First-principles data

[r2SCAN+rVV10] CuTl2Cl2F2 (Cmce): c-axis hole effective mass = 0.65 m₀, effective hole mass parallel to b = 0.65 m₀, hole eff. mass (a direction) = 2.6 m₀
[r2SCAN+U+rVV10] magnesium vanadium bromide (Mg2VBr6) (C2/m): effective hole mass parallel to b = 4.8 m₀
[r2SCAN+rVV10] Sb2Te5 (C2/m): m_h at 8° to [001] = 0.21 m₀, effective hole mass parallel to b = 0.34 m₀, hole mass 8° off the bc-plane normal = 2.1 m₀
[r2SCAN+rVV10] C2H12N2O7P2 (P-1): hole mass along an axis tilted 20° from [10−1] = 4.8 m₀, hole mass along an axis tilted 15° from [111] = 22 m₀
[r2SCAN+rVV10] LuPS4 (P2_1/c): effective hole mass parallel to b = 1.1 m₀, m_h at 16° to [001] = 1.2 m₀, hole mass 16° off the bc-plane normal = 7.5 m₀
[r2SCAN+rVV10] cesium rubidium calcium chloride (Cs2RbCa2Cl7) (I4/mmm): m_h (∥ ab) = 4.5 m₀, c-axis hole effective mass = 22 m₀
[r2SCAN] lead palladium fluoride (PbPdF5) (C2/c): c-axis hole effective mass = 0.30 m₀, hole effective mass perpendicular to the bc plane = 48 m₀
[r2SCAN+U] indium chromium uranium oxide (InCrUO6) (P-31c): m_h (∥ ab) = 5.4 m₀, c-axis hole effective mass = 4.5 m₀
[r2SCAN+rVV10] N6H15Ta2Cl7 (Cmcm): c-axis hole effective mass = 1.6 m₀, hole eff. mass (a direction) = 8.7 m₀
[r2SCAN+rVV10] Na3CuSnSe4 (P21/c): m_h at 9° to [001] = 1.4 m₀, effective hole mass parallel to b = 3.8 m₀, hole mass 9° off the bc-plane normal = 8.1 m₀
[r2SCAN] barium niobium oxide (BaNb2O6) (Pbam): c-axis hole effective mass = 1.1 m₀, effective hole mass parallel to b = 4.0 m₀, hole eff. mass (a direction) = 7.4 m₀
[r2SCAN] monazite-type BiPO4 (P21/c): m_h at 6° to [001] = 1.4 m₀, effective hole mass parallel to b = 3.7 m₀, hole mass 6° off the bc-plane normal = 4.9 m₀
[r2SCAN] K4RuH6 (R-3c): m_h (∥ ab) = 40 m₀, c-axis hole effective mass = 2.1 m₀
[r2SCAN+U] magnesium nickel oxide (Mg2NiO3) (C2/m): hole eff. mass (a direction) = 3.5 m₀, effective hole mass parallel to b = 3.7 m₀
[r2SCAN+rVV10] sodium calcium bromide (NaCa2Br5) (Cmcm): c-axis hole effective mass = 0.48 m₀, effective hole mass parallel to b = 21 m₀, hole eff. mass (a direction) = 27 m₀
[r2SCAN+rVV10] potassium bismuth copper chloride (KBiCuCl6) (C2): hole mass along an axis tilted 10° from [10−1] = 3.4 m₀, hole mass along an axis tilted 13° from [101] = 14 m₀, effective hole mass parallel to b = 28 m₀
[r2SCAN] RbTlBe2F8 (C2/m): hole mass along an axis tilted 8° from [10−1] = 7.8 m₀, effective hole mass parallel to b = 20 m₀, hole mass along an axis tilted 10° from [101] = 32 m₀
[r2SCAN+rVV10] lutetium chloride (LuCl3) (R-3): m_h (∥ ab) = 4.1 m₀, c-axis hole effective mass = 0.77 m₀
[r2SCAN+rVV10] Rb3Br2Cl (P-3m1): m_h (∥ ab) = 3.7 m₀, c-axis hole effective mass = 23 m₀
[r2SCAN] BaBe2P2O8 (P-3m1): m_h (∥ ab) = 1.1 m₀
[r2SCAN] thallium strontium vanadium oxide (Tl2SrV2O7) (R32): m_h (∥ ab) = 0.77 m₀, c-axis hole effective mass = 21 m₀
[r2SCAN+rVV10] SnS2 (R-3m): m_h (∥ ab) = 3.8 m₀, c-axis hole effective mass = 0.57 m₀
[r2SCAN+rVV10] CdInBr2F (P21/m): effective hole mass parallel to b = 1.3 m₀, hole mass 5° off the bc-plane normal = 1.3 m₀, m_h at 5° to [001] = 4.2 m₀
[r2SCAN+rVV10] C10H8O4N6 (P-1): hole effective mass m_h* at 4° from [010] = 3.0 m₀, hole effective mass m_h* at 4° from [100] = 9.5 m₀
[r2SCAN+rVV10] cesium zinc oxide (Cs4ZnO3) (P2_1/c): hole effective mass m_h* at 4° from [100] = 10 m₀, effective hole mass parallel to b = 23 m₀, m* of holes at 4° from the normal to (001) = 29 m₀
[r2SCAN+U+rVV10] K2MoOCl5 (Pnma): c-axis hole effective mass = 14 m₀, effective hole mass parallel to b = 43 m₀
[r2SCAN+U+rVV10] Li2MnNpCl8 (P2/m): effective hole mass parallel to b = 2.7 m₀, hole effective mass along [101] = 12 m₀
[r2SCAN+U] MnZrAs2O8 (I-4m2): m_h (∥ ab) = 6.3 m₀, c-axis hole effective mass = 15 m₀
[r2SCAN] LiYOSe (P4/nmm): m_h (∥ ab) = 0.54 m₀, c-axis hole effective mass = 1.8 m₀
[r2SCAN+rVV10] Ta4GaTe6Se2 (Imm2): effective hole mass parallel to b = 1.4 m₀, c-axis hole effective mass = 4.0 m₀, hole eff. mass (a direction) = 12 m₀
[r2SCAN+rVV10] lithium promethium samarium telluride (Li3PmSm2Te6) (C2/m): effective hole mass along the ab-plane normal = 0.24 m₀, effective hole mass parallel to b = 1.4 m₀, hole eff. mass (a direction) = 1.4 m₀
[r2SCAN] NbKSiO5 (C2/c): hole mass 18° off the bc-plane normal = 2.2 m₀, m_h at 18° to [001] = 5.3 m₀, effective hole mass parallel to b = 7.0 m₀